Computed values

zinc blende GaP, interstitial molybdenum atom
functional: DD-RSH-CAM
distance from the Mo atom to its nearest neighbour, Ga (charge +3): 2.62 Å